First-principles data

PtHg4 in Im-3m, point defect Pd(Pt), 1 in 5 by DFT-PBEsol → substitution energy 0.06 eV
InAlN2 in P3m1, Si substituting for In, 1 in 9 by DFT-PBEsol (remark: doubtful: it includes the strain energy of another functional's geometry) → substitution energy -2.43 eV
SnSi5C6 in P3m1, point defect B(C) (site 2 of 6), 1 in 24 by DFT-PBEsol → substitution energy 1.71 eV
YBiO4 in I41/amd, Ba substituting for Y, 1 in 4 by SevenNet-l3i5 (machine-learned potential) → substitution energy 4.63 eV
Ba3P in P-31m, point defect La(Ba), 1 in 18 by MACE-MPA-0 (machine-learned potential) → substitution energy 0.19 eV
VMoN2 in P-3m1, Ti substituting for Mo (site 2 of 2), 1 in 8 by DFT-PBE → substitution energy -2.35 eV
HfSTe in P3m1, point defect I(S), 1 in 9 by PBE+D3(BJ) → substitution energy 1.15 eV
HfZrTi2Se8 in Pmm2, point defect Al(Ti) (site 1 of 2), 1 in 4 by revPBE (remark: doubtful: it includes the strain energy of another functional's geometry) → substitution energy 1.50 eV
HfReS2Se2 in P-6m2, point defect Br(Se), under +2.4% of biaxial strain in the (0001) plane (on the ordered crystal's own axes), 1 in 8 by MACE-MPA-0 (machine-learned potential) (remark: doubtful: it includes the strain energy of another functional's geometry) → substitution energy -0.62 eV
WMo3S5Se3 in Pm, point defect Cl(Se) (next to 3 Mo), 1 in 6 by PET-OMat-S+D3(BJ) (machine-learned potential) → substitution energy 0.03 eV
Ba2SrHf3O9 in Cmmm, point defect F(O) (site 4 of 4), 1 in 18 by DFT-r2SCAN (remark: doubtful: it includes the strain energy of another functional's geometry) → substitution energy 1.43 eV
AgCuNiSn in F-43m, point defect Sb(Sn), 1 in 8 by PET-OMAD-S (machine-learned potential) → substitution energy 0.33 eV
Ga4AsPSb2 in Pm, point defect S(P), 1 in 4 by DFT (LDA) (remark: doubtful: it includes the strain energy of another functional's geometry) → substitution energy 0.02 eV
HfTiSi2 in R-3m, titanium-site vanadium, 1 in 8 by DFT-PBEsol → substitution energy 0.97 eV
Hf2Se3Te in P3m1, point defect I(Se) (site 2 of 3), 1 in 12 by PBE+D3(BJ) → substitution energy 0.33 eV
Sn2GeSi in P3m1, point defect P(Si) (next to 1 Ge and 3 Sn), 1 in 8 by PET-MAD-S 1.6 (machine-learned potential) → substitution energy -0.12 eV
K4Br3Cl in Im-3m, point defect S(Br), 1 in 12 by MACE-MPA-0 (machine-learned potential) → substitution energy 2.62 eV
ZnSiN2 in P3m1, point defect Al(Si), under +1.2% of biaxial strain in the (0001) plane (on the ordered crystal's own axes), 1 in 9 by DFT (LDA) (remark: doubtful: it includes the strain energy of another functional's geometry) → substitution energy -0.89 eV
gamma-InSe, point defect Cd(In) (site 1 of 2), 1 in 14 by r²SCAN+D3(BJ) → substitution energy 0.88 eV
SnGe2SeTe2 in P3m1, point defect S(Te) (3-fold site), 1 in 8 by DFT-PBE → substitution energy -0.12 eV
Cu3NbSe4 in P-42m, point defect Sb(Nb), under -3% of biaxial strain in the (001) plane (on the ordered crystal's own axes), 1 in 4 by rev-vdW-DF2 (remark: doubtful: it includes the strain energy of another functional's geometry) → substitution energy 4.39 eV
Si2GeN4 in P1, point defect Sb(Ge) (site 2 of 4), 1 in 4 by PBE+D3(BJ) (remark: doubtful: it includes the strain energy of another functional's geometry) → substitution energy 4.27 eV
SnGeSe2 in Pmn21, Te substituting for Se (next to 3 Sn), 1 in 16 by DFT-r2SCAN (remark: doubtful: it includes the strain energy of another functional's geometry) → substitution energy 0.58 eV
Sc2InN3 in P-3m1, point defect S(N) (next to 3 In and 3 Sc), 1 in 12 by MACE-MPA-0+D3(BJ) (machine-learned potential) → substitution energy 1.40 eV
In2SeS in R3m, point defect Cl(Se), 1 in 7 by DFT (LDA) (remark: doubtful: it includes the strain energy of another functional's geometry) → substitution energy -0.03 eV
NaMo3S3 in P6_3/m, point defect Ag(Na), 1 in 4 by DFT (LDA) (remark: doubtful: it includes the strain energy of another functional's geometry) → substitution energy 2.68 eV
LiYCu4 in F-43m, Ag substituting for Cu, 1 in 16 by vdW-DF (remark: doubtful: it includes the strain energy of another functional's geometry) → substitution energy 0.31 eV
WMoSi4 in P2, tungsten-site vanadium (site 2 of 3), 1 in 6 by DFT-PBE (remark: doubtful: it includes the strain energy of another functional's geometry) → substitution energy -0.85 eV
TiSSe, Cl substituting for S in a sheet, 1 in 12 by DFT-PBEsol (remark: doubtful) → substitution energy -0.60 eV
HfMoCN in P3m1, point defect Sn(Hf), 1 in 9 by PET-OMat-S (machine-learned potential) → substitution energy 3.92 eV
β-MoGe2 in I4/mmm, Ti substituting for Mo, under +1% of biaxial strain in the (001) plane, 1 in 9 by optB88-vdW (remark: doubtful: it includes the strain energy of another functional's geometry) → substitution energy -0.64 eV
HCdOCl in P6_3mc, point defect Br(Cl), 1 in 8 by PET-OMat-S (machine-learned potential) → substitution energy 0.51 eV